Calculated properties

| Crystal | Symmetry | Case | Theory | Remark | Result |
|---|---|---|---|---|---|
| bixbyite In2O3 | Ia-3 | vacancy of In next to a vacancy of O, on the In site with 6 O neighbours at a mean 2.19 Å, net spin 1 μB at charge 0 and 0 μB at charge -1 | r2SCAN + one-dimensional multiphonon theory with HSE06 coupling | one charge is never the lowest (negative U); other routes probably dominate; such values missed their lab check badly, and real capture can be far faster | direct multiphonon capture cross-section at 300 K (electron capture at charge 0) 3.1e-17 cm² |
| sinoite (disilicon dinitride oxide) | - | Cu(Si), N↑ − N↓ equivalent to 4 μB at q = +1 and 3 μB at q = 0 | r2SCAN + one-dimensional multiphonon theory with HSE06 coupling | one charge would lose its carrier to a band; such values missed their lab check badly, and real capture can be far faster | direct multiphonon capture cross-section at 300 K (hole capture at charge 0) 8.8e-19 cm² |
| rutile GeO2 | P42/mnm | Rh on Ge's site, net spin 2 μB at charge +1 and 1 μB at charge 0 | r2SCAN + one-dimensional multiphonon theory with HSE06 coupling | other routes probably dominate; such values missed their lab check badly, and real capture can be far faster | direct multiphonon capture cross-section at 300 K (hole capture at charge 0) 8.7e-21 cm² |
| rutile tin dioxide | P42/mnm, tetragonal | Mn(Sn), N↑ − N↓ equivalent to 4 μB at q = +1 and 3 μB at q = 0 | HSE06 + one-dimensional multiphonon theory | the carrier changes its orbital on the way; other routes probably dominate; such values missed their lab check badly, and real capture can be far faster | direct multiphonon capture cross-section at 300 K (electron capture at charge +1) 3.8e-23 cm²; direct multiphonon capture cross-section at 150 K (electron capture at charge +1) 3.8e-24 cm²; direct multiphonon capture cross-section at 450 K (electron capture at charge +1) 2.8e-22 cm²; direct multiphonon capture coefficient at 300 K (electron capture at charge +1) 9.3e-16 cm³/s; activation energy of the capture cross-section near 300 K (electron capture at charge +1) 0.12 eV |
| 4H-silicon carbide | - | Mg(Si)-Ge(Si), hk configuration on Si sites, total magnetic moment 3 μ_B for q = +1 and 2 μ_B for q = 0 | r2SCAN + one-dimensional multiphonon theory with HSE06 coupling | the pair isn't bound at some charges; such values missed their lab check badly, and real capture can be far faster | direct multiphonon capture cross-section at 300 K (hole capture at charge 0) 8.8e-16 cm² |
| β-Si3N4 | P63/m | C on Si's site, net spin 1 μB at charge -1 and 0 μB at charge -2 | HISS + one-dimensional multiphonon theory with HSE06 coupling | one charge is never the lowest (negative U); such values missed their lab check badly, and real capture can be far faster | direct multiphonon capture cross-section at 300 K (electron capture at charge -1) 1.5e-16 cm² |
| monoclinic zirconia | - | Cl(O), O site type: 3 × Zr at mean 2.09 Å, spin polarization 1 μB at q = +2 and 0 μB at q = +1 | HISS + one-dimensional multiphonon theory with HSE06 coupling | one charge is never the lowest (negative U); the host also self-traps holes; from an extrapolated curve; such values missed their lab check badly, and real capture can be far faster | direct multiphonon capture cross-section at 300 K (hole capture at charge +1) 4.1e-17 cm² |
| zinc-blende gallium arsenide | - | v(As)-Se(As), N↑ − N↓ equivalent to 0 μB at q = 0 and 1 μB at q = -1 | HSE06 + one-dimensional multiphonon theory | one charge is never the lowest (negative U); the same atoms are lower as another defect; it has rearranged away from the named sites; one vibration describes it poorly; depends on where the coupling is taken; such values missed their lab check badly, and real capture can be far faster | direct multiphonon capture cross-section at 300 K (electron capture at charge 0) 1.9e-21 cm²; direct multiphonon capture cross-section at 150 K (electron capture at charge 0) 2.8e-23 cm²; direct multiphonon capture cross-section at 450 K (electron capture at charge 0) 6.6e-21 cm²; direct multiphonon capture coefficient at 300 K (electron capture at charge 0) 9.1e-14 cm³/s; activation energy of the capture cross-section near 300 K (electron capture at charge 0) 0.10 eV |